Computed values

We ran r2SCAN with HSE06 band edges on a Fe dopant on a Hf site (Fe$_{\mathrm{Hf}}$) in ordered Hf$_{0.75}$Zr$_{0.25}$O$_2$ (P1, triclinic) (site 1a at 0.53 0.5 0.94, in the growth that favours it most) and found that its charge-state -4 formation energy (E$_F$ at the VB maximum) is 17.75 eV.